First-principles data

Crystal & Space group & Functional & Remark & Result \\
\hline
Ni2IrSi4 & R-3m, #166 & GFN1-xTB (tight binding) & - & shear modulus (Hill average) 34.38 GPa; Young's modulus (Hill average) 90.55 GPa; elastic constant C11 139.6 GPa; elastic constant C12 68.09 GPa; elastic constant C13 47.19 GPa; elastic constant C33 139.0 GPa \\
MnPt2Fe & Pmmm, #47 & PET-OMat-S (machine-learned potential) & not the ground state & lowest optical phonon at the zone centre (negative if imaginary) 94.84 cm⁻¹ \\